Simulation summary

* Ac₂SnBr₈ [C2/m]: r2SCAN+rVV10 formation energy -1.91 eV atom⁻¹
* Ac₂SeSF₂ [P3̄m1]: r²SCAN formation energy -3.46 eV atom⁻¹
* Na3Ni2OsO6 [C2/m]: r2SCAN+U formation energy -1.55 eV atom⁻¹
* MgSbS2I [C2/m]: r2SCAN+rVV10 formation energy -0.88 eV atom⁻¹
* Sr₂Ce₂Ge₂O [I4/mmm]: r²SCAN formation energy -1.46 eV atom⁻¹
* Mg₅Ir₄Sn [C2/m]: r²SCAN formation energy -0.34 eV atom⁻¹
* Pd6Zn5Sb [Cmmm]: r²SCAN formation energy -0.50 eV atom⁻¹
* C₁₁H₁₀AgN₃O₃ [P2/c]: r2SCAN+rVV10 formation energy -0.08 eV atom⁻¹
* Sr₂USe₄ [Pbam]: r2SCAN+rVV10 formation energy -2.02 eV atom⁻¹
* LiRuAs [P4/nmm]: r²SCAN formation energy -0.59 eV atom⁻¹
* HfRhPdCu [F4̄3m]: r²SCAN formation energy -0.61 eV atom⁻¹
* Cs3Mo2Br9 [P63/mmc]: r2SCAN+U+rVV10 formation energy -1.47 eV atom⁻¹
* CmFeC₂ [Amm2]: r²SCAN formation energy -0.15 eV atom⁻¹
* TaMnFe2C [P4/mmm]: r²SCAN formation energy 0.05 eV atom⁻¹
* BaLaTe₂ [P6₃/mmc]: r2SCAN+rVV10 formation energy -1.93 eV atom⁻¹
* TiCo4Rh [F-43m]: r²SCAN formation energy -0.22 eV atom⁻¹
* Ca3In [P63/mmc]: r²SCAN formation energy -0.32 eV atom⁻¹
* La₇Fe₂Zn [P4/mbm]: r²SCAN formation energy 0.06 eV atom⁻¹
* C₁₈H₁₄O₂ [P1̄]: r2SCAN+rVV10 formation energy -0.12 eV atom⁻¹
* Y7Co2S2 [Imm2]: r²SCAN formation energy -0.81 eV atom⁻¹
* RbK2ZnH5 [I4/mcm]: r²SCAN formation energy -0.32 eV atom⁻¹
* LaCuAl₁₁ [C2/m]: r²SCAN formation energy -0.16 eV atom⁻¹
* ZrPt₃Al₂ [P6₃/mmc]: r²SCAN formation energy -1.18 eV atom⁻¹
* Cs₂AgPtO₄ [Amm2]: r²SCAN formation energy -0.86 eV atom⁻¹
* TiTa₂Pt [Ama2]: r²SCAN formation energy -0.58 eV atom⁻¹
* Y4IrAg3 [P4/mmm]: r²SCAN formation energy -0.47 eV atom⁻¹
* Cs₃MnBr₅ [I4/mcm]: r2SCAN+U+rVV10 formation energy -1.81 eV atom⁻¹
* BaZnAl3 [I4mm]: r²SCAN formation energy -0.29 eV atom⁻¹
* Rb₂PuBr₆ [Fm3̄m]: r2SCAN+U formation energy -1.83 eV atom⁻¹
* Ca₂LaAg₂Ge₂ [R3̄m]: r²SCAN formation energy -0.54 eV atom⁻¹
* ordered Cs₁.₅Na₀.₅HgH₄ [P3̄m1]: r²SCAN formation energy -0.18 eV atom⁻¹
* Pd₂Pt₂Au₃ [C2/m]: r²SCAN formation energy -0.01 eV atom⁻¹